First-principles data

We ran r2SCAN+rVV10 on amorphous germanium-arsenic-selenium-sulfur (27 at.% Ge, 27 at.% As, 20 at.% Se and 26 at.% S) (remark: a learned potential made the glass; this method failed its lab check; its conductivities tend to be low) and found that its harmonic Allen-Feldman heat conductivity at 300 K is 0.181 W/(m K) and its thermal diffusivity D at T = 300 K is 0.125 mm²/s.